the reaction SiF3* → SiF2* + F* on Rh(100) / rev-vdW-DF2 / Si-F separation at the saddle point for the dissociating bond 2.42 angstrom / rigid-slab imaginary frequency at the first-order saddle point, given as a positive number 128 1/cm / q_ads(TS), net Bader charge -0.14 e / ΔE_ZPE‡ for the forward reaction -0.04 eV
elementary step SiHF₃* → SiHF₂* + F* at the Si/Ti-terminated (0001) surface of Ti₅Si₃ / rev-vdW-DF2 (remark: the program warned about an electronic state; the barrier may be too low, as DFT didn't follow the whole path; it probably has a faster way to split) / Si-F separation at the saddle point for the dissociating bond 2.40 angstrom / rigid-slab imaginary frequency at the first-order saddle point, given as a positive number 63 1/cm / q_ads(TS), net Bader charge -1.28 e / ΔE_ZPE‡ for the forward reaction -0.02 eV